DFT results

PBEsol+DMFT at 600 K with a fixed double counting, paramagnetic predicts that TiV₂C₃ [C2/m] has a paramagnetic DMFT band gap of 0.0 eV, a correlation-induced mass enhancement calculated with DMFT of 1.17, a linear specific-heat coefficient γ (DMFT, per f.u.) of 8.0 mJ/(mol K²), a largest instantaneous local magnetic moment along one axis from DMFT of 1.73 μ_B and a maximum persistent local magnetic moment along one axis in the paramagnetic state (DMFT) of 0.13 μ_B.

PBEsol+DMFT at 600 K with a fixed double counting, paramagnetic gives CoPdGa₃ [P3m1] (double counting: fixed, bands: pbesol, kelvin: 600) a paramagnetic DMFT band gap of 0.0 eV, a correlation-induced mass enhancement calculated with DMFT of 1.28, a linear specific-heat coefficient γ (DMFT, per f.u.) of 7.4 mJ/(mol K²), a maximum persistent local magnetic moment along one axis in the paramagnetic state (DMFT) of 0.20 μ_B and a largest instantaneous local magnetic moment along one axis from DMFT of 1.38 μ_B.

PBEsol+DMFT at 600 K with a fixed double counting, paramagnetic gives CrTa18Nb4WS16 [Pm] (double counting: fixed, bands: pbesol, kelvin: 600) a paramagnetic DMFT band gap of 0.0 eV, a correlation-induced mass enhancement calculated with DMFT of 1.38, a linear specific-heat coefficient γ (DMFT, per f.u.) of 66.0 mJ/(mol K²), a DMFT local moment m_loc on long timescales of 1.33 μ_B and an instantaneous local moment (DFT+DMFT) of 2.37 μ_B.

PBEsol+DMFT at 600 K with a fixed double counting, paramagnetic gives La₈MgCo₆ [R3̄] (double counting: fixed, kelvin: 600) a paramagnetic DMFT band gap of 0.0 eV, a correlation-induced mass enhancement calculated with DMFT of 1.20, a linear specific-heat coefficient γ (DMFT, per f.u.) of 46.4 mJ/(mol K²), a maximum persistent local magnetic moment along one axis in the paramagnetic state (DMFT) of 0.20 μ_B and a largest instantaneous local magnetic moment along one axis from DMFT of 1.45 μ_B.

PBEsol+DMFT at 600 K with no U on the anions and a fixed double counting, paramagnetic gives NbCr₄C₂N [R3̄m] (double counting: fixed, bands: pbesol, kelvin: 600) a paramagnetic DMFT band gap of 0.0 eV, a maximum persistent local magnetic moment along one axis in the paramagnetic state (DMFT) of 2.21 μ_B and a largest instantaneous local magnetic moment along one axis from DMFT of 2.87 μ_B.

PBEsol+DMFT at 600 K with a fixed double counting, paramagnetic predicts that NdCoGe [P4/nmm] (double counting: fixed, bands: pbesol, kelvin: 600) (remark: 4f levels left out; 4f moments left out) has a paramagnetic DMFT band gap of 0.0 eV, a correlation-induced mass enhancement calculated with DMFT of 2.10, a linear specific-heat coefficient γ (DMFT, per f.u.) of 18.8 mJ/(mol K²), a maximum persistent local magnetic moment along one axis in the paramagnetic state (DMFT) of 0.60 μ_B and a largest instantaneous local magnetic moment along one axis from DMFT of 1.53 μ_B.

PBEsol+DMFT at 600 K with a fixed double counting, paramagnetic predicts that MnRu3Si6 [P-4c2] (double counting: fixed, bands: pbesol, kelvin: 600) has a paramagnetic DMFT band gap of 0.0 eV, a correlation-induced mass enhancement calculated with DMFT of 1.70, a linear specific-heat coefficient γ (DMFT, per f.u.) of 39.4 mJ/(mol K²), a maximum persistent local magnetic moment along one axis in the paramagnetic state (DMFT) of 0.86 μ_B and a largest instantaneous local magnetic moment along one axis from DMFT of 1.99 μ_B.

PBEsol+DMFT at 600 K with a fixed double counting, paramagnetic predicts that SrLaFeTiSiN₃ [P4/nmm] (double counting: fixed, bands: pbesol, kelvin: 600) has a paramagnetic DMFT band gap of 0.0 eV, a correlation-induced mass enhancement calculated with DMFT of 2.51, a linear specific-heat coefficient γ (DMFT, per f.u.) of 14.4 mJ/(mol K²), a maximum persistent local magnetic moment along one axis in the paramagnetic state (DMFT) of 1.14 μ_B and a largest instantaneous local magnetic moment along one axis from DMFT of 2.01 μ_B.